DFT-r2SCAN run on SnCd2Te3 (Ama2) finished: formation energy = -0.4 eV atom⁻¹